First-principles data

Crystal; Symmetry; Case; Theory; Remark; Result
ruthenium metal; P63/mmc, #194; freestanding 0.41-nm-thick (11-20)-oriented thin film, d = 3 ML, current parallel to [0001], T = 300 K; RPBE on rescaled r2SCAN geometries; "not checked against measurements; functionals differ widely on its moments"; "ballistic conductance per unit width at E − EF = -0.2 eV 6.24 G₀/nm; ballistic conductance per unit width at E − EF = -0.1 eV 6.55 G₀/nm; ballistic conductance per unit width at E − EF = +0.1 eV 7.29 G₀/nm; ballistic conductance per unit width at E − EF = +0.2 eV 8.85 G₀/nm"
cobalt; P63/mmc, #194; freestanding 1.06-nm-thick (10-10)-oriented thin film, 10 atomic planes, top and bottom Co-terminated and truncated 0.71 Å above the next plane, [1-210] transport at 300 K; r2SCAN on rescaled PBEsol geometries; not checked against measurements; "ballistic conductance per unit width at E − EF = -0.2 eV 15.6 G₀/nm; ballistic conductance per unit width at E − EF = -0.1 eV 15.6 G₀/nm; ballistic conductance per unit width at E − EF = +0.1 eV 16.5 G₀/nm; ballistic conductance per unit width at E − EF = +0.2 eV 17.2 G₀/nm"
titanium aluminide; P4/mmm, #123; freestanding 1.83-nm-thick (001)-oriented thin film, indices of the four-atom cell, 9 atomic layers, both faces Al-terminated, 300 K, current along [100]; PBEsol on rescaled r2SCAN geometries; not checked against measurements; "ballistic electrical conductance per unit transverse length 16.5 G₀/nm; ballistic conductance per unit cross-sectional area 0.702 ×10¹⁵ S/m²; ballistic conductance per unit area relative to bulk 0.785; conductivity ratio σ/σ_bulk assuming equal, constant relaxation times 0.689"
ruthenium aluminide; Pm-3m, #221; freestanding 0.63-nm-thick (110)-oriented thin film, 3 atomic layers thick, top surface covered by an ordered hydrogen overlayer at 7.9 atoms nm⁻², T = 300 K, current ∥ [001]; PBEsol on rescaled r2SCAN geometries; "not checked against measurements; functionals differ widely on its moments"; "ballistic electrical conductance per unit transverse length 8.52 G₀/nm; ballistic conductance per unit cross-sectional area 1.05 ×10¹⁵ S/m²; ballistic conductance per unit area relative to bulk 0.816; conductivity ratio σ/σ_bulk assuming equal, constant relaxation times 0.553; G_bal/G_bal,clean along the same crystal direction 0.964"
cobalt disilicide; Fm-3m, #225; freestanding 3.07-nm-thick (111)-oriented thin film, 30-atomic-layer slab, both surfaces Si-terminated, unrelaxed spacing of 0.77 Å to the subsurface Co layer, T = 300 K, transport along [1-21]; r²SCAN; not checked against measurements; "ballistic conductance per unit width at E − EF = -0.2 eV 31.2 G₀/nm; ballistic conductance per unit width at E − EF = -0.1 eV 30.4 G₀/nm; ballistic conductance per unit width at E − EF = +0.1 eV 28.9 G₀/nm; ballistic conductance per unit width at E − EF = +0.2 eV 26.9 G₀/nm"
titanium disilicide; Fddd, #70; freestanding 1.7-nm-thick (001)-oriented thin film, a shortest and c longest, 8 atomic planes, 5.1 ordered H adatoms per nm² on the top side, I ∥ [100] at 300 K; RPBE on rescaled r2SCAN geometries; not checked against measurements; "ballistic electrical conductance per unit transverse length 10.6 G₀/nm; ballistic conductance per unit cross-sectional area 0.476 ×10¹⁵ S/m²; ballistic conductance per unit area relative to bulk 0.721; conductivity ratio σ/σ_bulk assuming equal, constant relaxation times 0.517; G_bal/G_bal,clean along the same crystal direction 0.895"
TaN; P-6m2; free-standing 1.17 nm thick (11-20) film, 8 atomic layers, 300 K, current along [1-100]; r²SCAN; "not checked against measurements; magnetic here, unlike the bulk, perhaps spuriously; functionals differ widely on its moments; another spin state competes"; "ballistic electrical conductance per unit transverse length 2.36 G₀/nm; ballistic conductance per unit cross-sectional area 0.156 ×10¹⁵ S/m²; ballistic conductance per unit area relative to bulk 4.36; conductivity ratio σ/σ_bulk assuming equal, constant relaxation times 2.11; majority-spin fraction of the ballistic conductance 53 %"
scandium trialuminide; Pm-3m, #221; freestanding 4.95-nm-thick (111)-oriented thin film, d = 21 ML, current parallel to [10-1], T = 300 K; RPBE on rescaled r2SCAN geometries; not checked against measurements; "ballistic electrical conductance per unit transverse length 25.8 G₀/nm; ballistic conductance per unit cross-sectional area 0.398 ×10¹⁵ S/m²; ballistic conductance per unit area relative to bulk 0.709; conductivity ratio σ/σ_bulk assuming equal, constant relaxation times 0.530"
molybdenum phosphide; P-6m2, #187; freestanding 0.56-nm-thick (10-10)-oriented thin film, asymmetric slab of 4 atomic layers, P-terminated top surface, T = 300 K, transport along [0001]; RPBE on rescaled r2SCAN geometries; not checked against measurements; "ballistic electrical conductance per unit transverse length 4.27 G₀/nm; ballistic conductance per unit cross-sectional area 0.586 ×10¹⁵ S/m²; ballistic conductance per unit area relative to bulk 0.796; conductivity ratio σ/σ_bulk assuming equal, constant relaxation times 0.500"
RhAl; Pm-3m; free-standing 2.32 nm thick (110) film, 11 atomic layers, 300 K, current along [001]; PBEsol on rescaled r2SCAN geometries; not checked against measurements; "ballistic electrical conductance per unit transverse length 15.4 G₀/nm; ballistic conductance per unit cross-sectional area 0.515 ×10¹⁵ S/m²; ballistic conductance per unit area relative to bulk 1.07; conductivity ratio σ/σ_bulk assuming equal, constant relaxation times 0.892"
elemental silver; Fm-3m, #225; freestanding 1.85-nm-thick (100)-oriented thin film, d = 9 ML, current parallel to [011], T = 300 K; RPBE on rescaled r2SCAN geometries; not checked against measurements; "ballistic conductance per unit width at E − EF = -0.2 eV 19.6 G₀/nm; ballistic conductance per unit width at E − EF = -0.1 eV 20.2 G₀/nm; ballistic conductance per unit width at E − EF = +0.1 eV 20.1 G₀/nm; ballistic conductance per unit width at E − EF = +0.2 eV 20.6 G₀/nm"
iridium; Fm-3m, #225; freestanding 0.67-nm-thick (111)-oriented thin film, 3 atomic layers thick, top surface covered by an ordered fluorine overlayer at 7.8 atoms nm⁻², T = 300 K, current ∥ [10-1]; PBEsol on rescaled r2SCAN geometries; not checked against measurements; "ballistic conductance per unit width at E − EF = -0.2 eV 14.4 G₀/nm; ballistic conductance per unit width at E − EF = -0.1 eV 13.9 G₀/nm; ballistic conductance per unit width at E − EF = +0.1 eV 14.2 G₀/nm; ballistic conductance per unit width at E − EF = +0.2 eV 14.2 G₀/nm"